tetragonal Al2 Pb1 Te4 [I422, tetragonal] was studied in DFT (PBEsol) (remark: doubtful), where its hole mass (harmonic mean over directions) equals 0.442 m_e.
Within DFT (PBE), Mg5S4Se [R3m] is found to have a hole mass (harmonic mean over directions) of 0.674 m_e.
orthorhombic C4 Si1 Sn3 [Amm2, orthorhombic] (Imm2 atomic arrangement) was studied in vdW-DF-cx, where its hole mass (harmonic mean over directions) equals 0.279 m_e.
Within GLLB-SC, Si5Ge3 [P-43m] (+2.4% biaxial strain in the (111) plane, other dimensions held) is found to have a hole mass (harmonic mean over directions) of 0.169 m_e.
Within DFT (PBEsol), monoclinic O6 Si2 Sn1 [C2, monoclinic] (remark: doubtful) is found to have a hole mass (harmonic mean over directions) of 3.040 m_e.
Within DFT (PBEsol), monoclinic Al5 Ga1 P2 Sb4 [Cm, monoclinic] is found to have a hole mass (harmonic mean over directions) of 0.249 m_e.
Within DFT (PBE), half-Heusler HfNiSi is found to have a hole mass (harmonic mean over directions) of 0.680 m_e, a shear modulus (Hill average) of 87.53 GPa, a Young's modulus (Hill average) of 220.9 GPa, an elastic constant C11 of 269.2 GPa and an elastic constant C44 of 88.56 GPa.
Ag5Cl3I2 [Immm] (+1% biaxial strain in the (001) plane) was studied in DFT (PBEsol) (remark: doubtful), where its hole mass (harmonic mean over directions) equals 0.581 m_e.
InAlSb2 [P-4m2] (-1% uniaxial strain along [100]) was studied in DFT (PBE), where its hole mass (harmonic mean over directions) equals 0.060 m_e, its energy relative to the unstrained cell equals 0.817 meV/atom and its uniaxial stress, positive in tension equals -0.660 GPa.
A sheet of MoSe2 (+2.25% biaxial strain in its plane) was studied in DFT-LDA, where its hole mass (harmonic mean over directions) equals 2.529 m_e.
monoclinic Ge1 O4 Si1 [C2, monoclinic] (biaxially strained by -0.75% in the (001) plane) was studied in DFT (PBEsol) (remark: doubtful), where its hole mass (harmonic mean over directions) equals 5.693 m_e.
B3 AlP (biaxially strained by -1.6% in the (111) plane) was studied in DFT (PBE), where its hole mass (harmonic mean over directions) equals 0.358 m_e, its energy relative to the unstrained cell equals 6.412 meV/atom and its mean in-plane stress, positive in tension equals -3.091 GPa.
Within r2SCAN meta-GGA, HfZr2GeO8 [Cm] (remark: doubtful) is found to have a hole mass (harmonic mean over directions) of 7.774 m_e.
monoclinic Br1 Ca1 Cl1 [P2/m, monoclinic] (+2.4% biaxial strain in (001), no Poisson relaxation) was studied in DFT (PBEsol), where its hole mass (harmonic mean over directions) equals 2.157 m_e, its energy relative to the unstrained cell equals 6.297 meV/atom and its mean in-plane stress, positive in tension equals 1.466 GPa.
Within r2SCAN meta-GGA, ZrSi5Ge6 [P3m1] (remark: doubtful: the gap is so narrow that the bands may be inverted) is found to have a hole mass (harmonic mean over directions) of 0.238 m_e.
monoclinic Ge1 N8 Si5 [Pm, monoclinic] (uniaxially strained by -1.5% along [100]) was studied in DFT (PBEsol), where its hole mass (harmonic mean over directions) equals 1.062 m_e, its energy relative to the unstrained cell equals 2.128 meV/atom and its uniaxial stress, positive in tension equals -4.090 GPa.